Computed values

With LAK on r²SCAN geometries, we obtain for an O atom (bonded to 1 In, 1 Ga and 1 Zn; 3.65 Å from the defect) at interstitial H (charge +1; as a hydroxyl; nearest metals Ga at 2.3 Å, Zn at 2.6 Å, In at 2.6 Å, Zn at 3.1 Å and Zn at 3.4 Å) in low-density amorphous InGaZnO4 (5.24 g/cm³) (remark: such values missed their lab check; a learned potential made the glass) a ¹⁷O quadrupolar coupling constant C_Q of 4.77 MHz.